{"formula": "Ti4SiC3", "sg": "P63/mmc", "case": "(10-11) surface", "xc": "DFT (r2SCAN)", "surface energy [J/m²]": 2.33}
{"formula": "AlGaLiSiSb (11-20)", "sg": "R3m", "xc": "DFT (r2SCAN)", "surface energy [J/m²]": 0.73}
{"formula": "Y2TaIr2PtSb3", "sg": "I-4m2", "case": "(116) surface", "xc": "DFT (r2SCAN)", "surface energy [J/m²]": 1.49}
{"formula": "Li3LaTi2Nb2O12", "sg": "Pn-3", "case": "(211) surface", "xc": "DFT (r2SCAN)", "remark": "perhaps lowered by a distortion", "surface energy [J/m²]": 1.26}
{"formula": "ZnPd₂Ca₂ (011)", "sg": "Immm", "xc": "DFT (r2SCAN)", "surface energy [J/m²]": 0.93}
{"formula": "SiBCP", "sg": "R3m", "case": "(01-18) surface", "xc": "DFT (r2SCAN)", "remark": "may be polar", "surface energy [J/m²]": 2.20}
{"formula": "AlGaCdSiAs₄ (103)", "sg": "I-4", "xc": "DFT (r2SCAN)", "surface energy [J/m²]": 0.79}
{"formula": "FeMn₂V (210)", "sg": "Fm-3m", "xc": "DFT (r2SCAN)", "surface energy [J/m²]": 1.99}